{"formula": "YH(OH) + H⁺ + 2e⁻ channel in the electron ionization of gas-phase YH₂(OH)", "xc": "PBE0-D3(BJ)//ωB97X-D3(BJ)", "remark": "not checked against measurements", "thermochemical threshold at 0 K [eV]": 16.48}
{"formula": "the reaction (Cp)* → cyclo[CCHCHCHCH]* + H* on Ir(211)", "xc": "rev-vdW-DF2", "stretched C-H bond length in the TS geometry (bond breaking) [Å]": 1.48, "magnitude of the TS imaginary frequency with the slab atoms held fixed [1/cm]": 790, "q_Bader(ads) at the TS [e]": -0.20, "zero-point energy correction to the forward activation energy [eV]": -0.18}
{"formula": "the gas-phase dissociation Mo(NtBu)(OH) → Mo(OH) + NtBu", "xc": "B2GP-PLYP-D3(BJ)//ωB97X-D3(BJ)", "remark": "not checked against measurements", "D_0 [eV]": 5.20}
{"formula": "(2×1)-reconstructed Si(001) with all other surface sites left bare", "case": "band of the bend of GeH bonded to three Si (2 modes per cell) at the reacting site before the step Cl* + H* → HCl(g) (at the two atoms of one dimer (Si-Cl and Ge-H)), 2.4 nm² cell", "xc": "PBEsol", "remark": "not checked against measurements", "IR band intensity per simulation cell (electric field along the surface normal) [km/mol]": 11}
{"formula": "MgNiGe", "sg": "Pnma", "xc": "HSE06", "remark": "not checked against measurements", "Sharvin conductance per unit area through the (001) plane [×10¹⁵ S/m²]": 0.493, "Sharvin conductance per unit area through the (100) plane [×10¹⁵ S/m²]": 0.413, "Sharvin conductance per unit area through the (010) plane [×10¹⁵ S/m²]": 0.629, "Sharvin conductance per unit area through the (110) plane [×10¹⁵ S/m²]": 0.581, "Sharvin conductance per unit area through the (101) plane [×10¹⁵ S/m²]": 0.475, "Sharvin conductance per unit area through the (011) plane [×10¹⁵ S/m²]": 0.620}
{"formula": "EI fragmentation CrO₂(OH)₂ + e⁻ → [OH]⁺ + CrO₂(OH) + 2e⁻ (gas phase)", "xc": "ωB97M-V//ωB97X-D3(BJ)", "remark": "not checked against measurements; unsure, as CCSD(T) disagrees; the double hybrid and the other functionals disagree", "thermochemical threshold at 0 K [eV]": 16.16}
{"formula": "AlCl₃I on the Al-terminated (001) surface of θ-phase CuAl₂", "xc": "rev-vdW-DF2", "remark": "some starts fell apart, so it may be short-lived", "minimum Al-Al bond length between adsorbate and surface [Å]": 2.63, "minimum adsorbate–surface Cl–Al distance [Å]": 2.28, "minimum adsorbate–surface I–Al distance [Å]": 2.82, "longest intra-adsorbate Al-Cl bond length [Å]": 2.52, "Al–I bond length in the adsorbate [Å]": 2.72}
{"formula": "gas-phase dissociative electron attachment e⁻ + Hf(MeCp)2 → Hf(MeCp) + MeCp⁻", "xc": "r2SCAN-D4//ωB97X-D3(BJ)", "remark": "not checked against measurements; a ground state's spin is unsure", "thermochemical threshold at 0 K [eV]": 3.03}
{"formula": "surface reaction CH₃CHCH_ads → CH₃CCH_ads + H_ads on CoAl(110), Al/Co termination", "xc": "rev-vdW-DF2", "stretched C-H bond length in the TS geometry (bond breaking) [Å]": 1.51, "magnitude of the TS imaginary frequency with the slab atoms held fixed [1/cm]": 637, "q_Bader(ads) at the TS [e]": -1.15, "zero-point energy correction to the forward activation energy [eV]": -0.14}
{"formula": "diiridium phosphide (Ir₂P)", "sg": "Fm3̄m", "case": "r2SCAN structure", "xc": "HSE06", "remark": "the lattice has imaginary phonons at 295 K in one or more functionals", "ρ₀λ figure of merit in the constant-mean-free-path approximation [×10⁻¹⁶ Ω m²]": 9.31}
{"formula": "a-SiO₂ with an OH site density of 4.1 sites/nm²", "case": "1-hexene adsorbed, 1.45 nm² cell, gas at 10 Pa", "xc": "transition-state theory on ωB97M-V//r2SCAN+rVV10", "remark": "not checked against measurements; one patch of a glass that a learned potential made; the slab has a lower form", "base-10 logarithm of the equilibrium fractional coverage of the intact adsorbate at 250 °C, without reactions": -5.8}
{"formula": "the gas-phase ion-pair formation e⁻ + S(OH)(OEt) → S(OEt)⁺ + OH⁻ + e⁻", "xc": "B2GP-PLYP-D3(BJ)//ωB97X-D3(BJ)", "remark": "not checked against measurements", "thermochemical threshold at 0 K [eV]": 9.84}
{"formula": "TiN(111), with a full layer of O in the places of the next N, and H on one O in three", "case": "F atom (bonded to Mo, and to Ti of the surface; accepting an H bond from O; one of 3 alike) of intact adsorbed MoF6, coverage 1.08 per nm²", "xc": "PBEsol ΔSCF on r2SCAN+rVV10 geometries", "remark": "its lab check passed, but had no case like this; an idealized termination; may be in another magnetic state; a bond of the surface opens", "F 1s binding energy (referenced to the Fermi level, calibrated to one measured line) [eV]": 684.77}
{"formula": "an isolated pair of neutral Zn and Nb atoms", "case": "lowest electronic state found", "xc": "scalar-relativistic r2SCAN", "ε_HOMO(R = 2.2 Å) [eV]": -3.45, "ε_HOMO(R = 2.4 Å) [eV]": -3.51, "ε_HOMO(R = 2.6 Å) [eV]": -3.92}
{"formula": "ordered In₀.₇₅Al₀.₂₅As", "sg": "P4̄3m", "case": "substitutional Ge on the Al site, an ordered alloy, in the growth that favours it most, with chemical potentials relative to the elements of 0 eV for Ge and -1.1 eV for Al", "xc": "r2SCAN+rVV10 with HSE06 band edges", "remark": "not checked against measurements", "E_form at the VBM (q = +1) [eV]": -0.37, "defect formation energy at mid-gap [eV]": 0.15}
{"formula": "tetraboron carbide (B₄C)", "sg": "Cm", "case": "As interstitial", "xc": "r2SCAN", "remark": "the spin is unsure; a lower state may be missing; the guest may have taken a host atom's site", "number of unpaired electrons in the +3 charge state": 0.0, "number of unpaired electrons in the +2 charge state": 1, "number of unpaired electrons in the +1 charge state": 0.0, "local magnetic moment on the As atom in charge state +2, within its PAW sphere [μB]": 0.09}
{"formula": "bare W(110) surface", "case": "bis(tert-butylimido)bis(dimethylamido)molybdenum adsorbed on a full inhibitor layer of bis(dimethylamino)dimethylsilane (bound by SiMe2(NMe2)2 → SiC4H12N* + C2H6N*; 1.3 per nm²), 1.48 nm² cell", "xc": "transition-state theory on optB88-vdW//r2SCAN+rVV10", "remark": "not checked against measurements; with estimated vibrations", "log10 of the molecular desorption rate constant in s⁻¹ at 150 °C": 9.3, "log10 of the molecular desorption rate constant in s⁻¹ at 250 °C": 11.3, "log10 of the molecular desorption rate constant in s⁻¹ at 350 °C": 12.7}
{"formula": "titanium monosilicide (TiSi)", "sg": "Pnma", "case": "(101) slab, outer planes as cut: Ti/Ti/TiSi/Si at depths of 0.0/0.4/1.4/1.8 Å, axes: 6.5 × 3.6 × 5.0 Å", "xc": "optB88-vdW//rev-vdW-DF2", "remark": "not checked against measurements", "surface energy per unit area (at mid-range chemical potentials) [J m⁻²]": 2.98}
{"formula": "the aqueous cleavage of the Si-Si bond of Si(OH)3-SiH3 (a cluster model of silicon) by F⁻ with NH4⁺", "case": "3 further explicit waters, etchant at 1 mol/L, its parts already together, associative path", "xc": "r2SCAN-D4/SMD//B3LYP-D4", "remark": "this method missed its lab check; the change with temperature is unreliable", "log10 k (Eyring, per bond, k in s⁻¹, 80 °C, 1 M preassociated etchant)": 3.2}
{"formula": "amorphous Al2O3 with 7.2 OH per nm²", "case": "C atom (bonded to 3 H and C; 0.6 Å above the adsorbate-free surface's top heavy atom) of intact adsorbed acetylacetone (enol), coverage 0.90 per nm²", "xc": "HSE06 ΔSCF on r2SCAN+rVV10 geometries", "remark": "not checked against measurements; one small patch, and a learned potential made the glass; the surface is metastable, as it has a lower form", "C 1s chemical shift ΔE_b against C with 3 H and one C as neighbours (the heavy one at 1.49 Å) in acetylacetone vapour [eV]": -0.78}
{"formula": "R-stacked bilayer MoSe₂ sliding from the AbA BcB to the AbA CaC configuration", "case": "at -4% biaxial strain, sites lettered from the bottom, anions in capitals", "xc": "rev-vdW-DF2", "remark": "not checked against measurements", "lattice parameter fixed to that of the isolated monolayer at the same strain [Å]": 3.162, "change in the electrostatic potential step (top vacuum minus bottom vacuum) [mV]": 75.9, "2D ferroelectric polarization (half the magnitude of the out-of-plane dipole change per area on switching) [pC/m]": 0.336, "monolayer (1L) 2D stiffness C11 [N/m]": 157.4, "monolayer (1L) 2D stiffness C12 [N/m]": 31.5}
{"formula": "zinc- and hafnium-codoped wurtzite GaN, with 16.7% and 16.7% of cation sites occupied, respectively", "case": "(0001) film at 0% biaxial strain, one quasi-random Ga32Zn8Hf8N48 cell", "xc": "LDA", "remark": "the same calculation in r2SCAN+rVV10 missed its lab check", "high-frequency relative permittivity ε_∞ perpendicular to c": 6.36, "optical dielectric constant along the c-axis": 6.58}
{"formula": "C₆H₁₅NO₃ in an aqueous medium", "case": "singlet, protonated at alcohol O ×3; ligand, in any protonation state: triethanolamine", "xc": "B3LYP-D4/C-PCM with 12 explicit outer waters", "average number of H-bonds donated to outer-shell waters": 1, "avg. no. of H-bonds accepted from outer H₂O": 5}
{"formula": "bare β-Ga2O3(010)", "case": "C atom (in C2H6N; bonded to 3 H and N; one of 2 alike) of the adsorbed product of the step SiMe3(NMe2) → SiMe3* + NMe2*, coverage 0.73 per nm²", "xc": "PBEsol ΔSCF on r2SCAN+rVV10 geometries", "remark": "its lab check passed, but had no case like this; the surface is metastable, as it has a lower form; the product may have lower forms", "C 1s XPS peak position on a binding-energy scale zeroed at the adsorbate-free surface's vacuum level and calibrated with one measured line [eV]": 291.05}
{"formula": "non-crystalline In–Ga–Zn oxide with [In]:[Ga]:[Zn] = 1:1:4", "case": "H atom (neighbours Zn at 1.80 Å (which has 3 O), Zn at 1.83 Å (3 O), Zn at 1.99 Å (3 O); nearest O at 2.68 and 2.71 Å; H at 2.27 Å) at an O vacancy holding two H (charge +1; as two H on metals; the missing O was bonded to 1 In and 3 Zn; nearest metals Zn at 1.8 Å, Zn at 1.9 Å, Zn at 2.1 Å, In at 2.6 Å and Ga at 3.2 Å)", "xc": "HSE06 on r2SCAN geometries", "remark": "a learned potential made the glass; this form is never the stable one in HSE06", "isotropic hyperfine coupling a_iso(¹H) [MHz]": 299, "A_min(¹H) (hyperfine principal value of smallest magnitude) [MHz]": 297, "intermediate-magnitude principal value of the ¹H hyperfine tensor [MHz]": 297, "strongest principal hyperfine coupling to the hydrogen-1 nucleus [MHz]": 304}
{"formula": "process e⁻ + Ge(NCO)₄ → Ge(NCO)₃⁻ + NCO (DEA, gas phase)", "xc": "B2GP-PLYP-D3(BJ)//ωB97X-D3(BJ)", "remark": "not checked against measurements", "thermochemical threshold at 0 K [eV]": 0.29}
{"formula": "amorphous In-Ga-O with In:Ga = 3:1", "case": "O atom (bonded to 3 In; 3.64 Å from the defect) at an O vacancy (charge 0; the missing O was bonded to 3 In and 1 Ga; nearest metals In at 1.9 Å, In at 2.2 Å, In at 2.5 Å, Ga at 3.1 Å and Ga at 3.5 Å)", "xc": "r2SCAN", "remark": "not checked against measurements; a learned potential made the glass; it may ionize in a larger cell; includes a lasting rearrangement of the glass; with the core hole its sign may differ", "O 1s XPS binding energy shift (initial-state approximation) referenced to the mean of all O sites in the defect-free film [eV]": -0.14, "initial-state O 1s core-level binding energy shift relative to the same atom in the defect-free structure [eV]": -0.21}
{"formula": "gas-phase reaction Ti(OMe)4(NCMe) → Ti(OMe)4 + MeCN", "case": "NCMe: acetonitrile", "xc": "PBE0-D3(BJ)", "remark": "not checked against measurements; a ligand is only loosely held", "bond strength as the dissociation enthalpy at T = 298 K [kJ mol⁻¹]": 23.0, "ΔS(298 K, 1 bar) for the reaction [J/(mol K)]": 131}
{"formula": "the aqueous cleavage of the Ge-O bond of GeH2(SiH3)-OH (a cluster model of SiGe) by HCl", "case": "3 further explicit waters, etchant at 1 mol/L, its parts already together, associative path", "xc": "ωB97M-V/C-PCM//B3LYP-D4", "remark": "this method missed its lab check; no saddle was found, so a constrained structure stands in for it; in ωB97M-V/SMD it lies below a neighboring minimum, so is no barrier from that side", "ΔG‡(TS2) with respect to the separated reactants for Ge–O bond scission at 25 °C [kJ mol⁻¹]": -8.3}
{"formula": "bare Ru(0001)", "case": "reaction Ru(EtCp)(NC4H4) → C11H12NRu* + H* (by C-H scission; Ru(EtCp)(NC4H4) = (ethylcyclopentadienyl)(pyrrolyl)ruthenium) at a full inhibitor layer of aniline (bound by aniline → C6H6N* + ½ H2; 1.9 per nm²), 1.57 nm² cell, gas at 10 Pa", "xc": "transition-state theory on optB88-vdW//r2SCAN+rVV10", "remark": "not checked against measurements; a spectator ligand has slipped on or left its metal; assumes that the H is carried off; no path to this product was searched; the inhibitors move aside, over an unknown barrier; with estimated vibrations", "lg(r_net / s⁻¹) per site, competing pathways excluded, T = 150 °C": 2.2, "lg(r_net / s⁻¹) per site, competing pathways excluded, T = 250 °C": 3.9, "lg(r_net / s⁻¹) per site, competing pathways excluded, T = 350 °C": 4.1}
{"formula": "CO₂ adsorbate on non-crystalline HfO₂ with an areal density of 6.7 OH groups per nm²", "case": "coverage 0.84 per nm², intact", "xc": "ωB97M-V//r2SCAN+rVV10", "remark": "not checked against measurements; one small patch, and a learned potential made the glass; at best metastable, as a reacted form is lower in r2SCAN+rVV10", "E_ads (negative for stable adsorption) [eV]": -0.51}
{"formula": "transition state in the aqueous cleavage of the Si-O bond of Si(CH3)3-OSi(OH)3 (a cluster model of a silylated oxide or low-k film) by HF with H3O⁺", "case": "3 further explicit waters, etchant at 1 mol/L, its parts already together, direct path with no adduct; at this point: Si-F forms, Si-O breaks and 3 H transfers", "xc": "ωB97M-V/SMD//B3LYP-D4", "WBI of the Si–O bond to the leaving group": 0.40, "intrinsic atomic orbital (IAO) charge on the Si center [e]": 1.52, "IAO charge on the leaving O [e]": -0.86, "WBI of the forming Si–F bond": 0.21}